DFT results

Al1 In1 S2 Te1 (#8) by HSE06+D3(BJ) → calculated band gap 1.12 eV
Ag1 K1 O2 (#47), (001) biaxial strain, ε = -1% by r2SCAN → volume 15.4 Å³ per atom
Ca1 H6 Os1 Sr1 (#216) by HSE06 → density 5.251 g/cm³, mean distance to the nearest neighbour 1.925 Å, lattice constant a 7.428 Å, mean distance from the Os site to its 6 nearest neighbours 1.724 Å
Ge5Te6 (R-3m), -1% biaxial strain in the (0001) plane by optB88-vdW → density of states within about 0.4 eV of the Fermi level 0.486 states/eV per atom